Simulation summary

| compound | space group | method | average volume per atom [Å³/atom] |
|---|---|---|---|
| TaMo3C2N2 | P3m1 | PET-OMAD-S (machine-learned potential) | 10.3 |